Formula & Theory & Shortest bond length from As to its first coordination sphere [angstrom] & Largest As–ligand distance in the first coordination shell [angstrom] \\
\hline
arsenopyrite (iron arsenic sulfide) & GGA-PBEsol & 2.352 & 2.388 \\